First-principles data

[GGA-PBEsol] Nb3N (Pnma): density of states N(E) averaged over approximately EF ± 0.4 eV = 0.531 states/eV per atom
[GGA-PBEsol] BaSrPd2Pb6 (Amm2): density of states N(E) averaged over approximately EF ± 0.4 eV = 0.384 states/eV per atom, G_Hill = 12.40 GPa, VRH-averaged elastic modulus E = 34.56 GPa, maximum zone-centre phonon frequency ω_max of the modelled cell = 161.9 cm-1, enthalpy of mixing ΔH_mix from the I4mm end members SrPdPb3 and BaPdPb3 = 0.159 meV atom⁻¹, Poisson's ratio νH in the Hill approximation = 0.394
[LDA] SrAg2Al3 (P6/mmm), Au substituting for Ag, 1 in 12: density of states N(E) averaged over approximately EF ± 0.4 eV = 0.291 states/eV per atom
[HSE] tetragonal Ta2V2GeSi (P4mm), Sb_Ge center, 1 out of 4: density of states N(E) averaged over approximately EF ± 0.4 eV = 0.446 states/eV per atom
[HSE] L11 PtCu (R-3m), Cd_Pt center, 6.25% Cd-doped: density of states N(E) averaged over approximately EF ± 0.4 eV = 0.350 states/eV per atom
[WC] tetragonal Au4Cu5 (I4/mmm), Zn_Cu center (next to 6 Au and 6 Cu), 1 out of 15: density of states N(E) averaged over approximately EF ± 0.4 eV = 0.251 states/eV per atom
[GGA-PBEsol] hexagonal HfZrCTe (P6_3mc), P_Te center, 1 out of 8: density of states N(E) averaged over approximately EF ± 0.4 eV = 0.222 states/eV per atom
[GGA-PBEsol] CuHgCo2S4 (P2/m): density of states N(E) averaged over approximately EF ± 0.4 eV = 0.402 states/eV per atom, enthalpy of mixing ΔH_mix from the R-3m end members HgCoS2 and CuCoS2 = 23.95 meV atom⁻¹
[BLYP] monoclinic Cu2GeTe3 (Cm): density of states N(E) averaged over approximately EF ± 0.4 eV = 0.405 states/eV per atom
[SG4] hexagonal HfTi6SiC4 (P-6m2): density of states N(E) averaged over approximately EF ± 0.4 eV = 0.468 states/eV per atom
[HSE] tetragonal Y5NiSe4 (I4/m), S_Se center, 1 out of 12: density of states N(E) averaged over approximately EF ± 0.4 eV = 0.444 states/eV per atom
[r2SCAN+SOC] AlB2-type UB2: density of states N(E) averaged over approximately EF ± 0.4 eV = 1.008 states/eV per atom
[r²SCAN] tetragonal Pd8Al (I4/mmm): density of states N(E) averaged over approximately EF ± 0.4 eV = 0.979 states/eV per atom
[GGA-PBEsol] Hf2S (P63/mmc), Cd substituting for Hf, 1 in 16: density of states N(E) averaged over approximately EF ± 0.4 eV = 0.405 states/eV per atom
[BEEF-vdW] Sc4ZrN4 (I4/m): density of states N(E) averaged over approximately EF ± 0.4 eV = 0.355 states/eV per atom
[r2SCAN+D3(BJ)] tetragonal MgPt2Ga (I4/mmm), Zn_Mg center, 1 out of 8: density of states N(E) averaged over approximately EF ± 0.4 eV = 0.234 states/eV per atom